r2SCAN ΔSCF predicts that a Ga atom (neighbours O at 1.82, 1.83, 1.84 and 1.88 Å; nearest metal Ga at 2.88 Å) in InGaZnO4 in a low-density amorphous state at 4.75 g/cm³ (defect-free, melt-quenched sample 1) (remark: not checked against measurements; a learned potential made the glass) has a core-level Ga 2p binding-energy shift (relative to its element's mean in the defect-free film) of -0.30 eV.